DFT results

TiSe2 (space group P-3m1) (on the lattice of HfSe2) was studied in PBE+D3(BJ) (remark: doubtful), where its average DOS within approximately ±0.2 eV of the Fermi level equals 0.262 states/eV per atom.
Within SCAN, NiAl (space group C2/m) is found to have an average DOS within approximately ±0.2 eV of the Fermi level of 0.493 states/eV per atom.